Simulation summary

We ran r²SCAN on orthorhombic La$_2$SiP$_2$O$_2$ in Ibam and found that its atomic volume is 19.4 Å^3/atom.

When orthorhombic In$_2$GeO$_2$N$_2$ in Imma is calculated with r2SCAN+rVV10, the atomic volume is 12.2 Å^3/atom.